Calculated properties

1. GaAs, Te–vacancy complex (Te_As–V_Ga), charge 0, spin 1, about C3v symmetry, nucleus: As with 4 Ga at 2.45 to 2.48 Å, 4.12 Å from the atom with the most spin, mean of 6 alike: PBEsol on HSE06 geometries (remark: the ground state is unsure; probably depends on the cell's size) eQV_zz/h at the ⁷⁵As nucleus 10.2 MHz, spin density integrated over the atom's Voronoi cell 0.041 electrons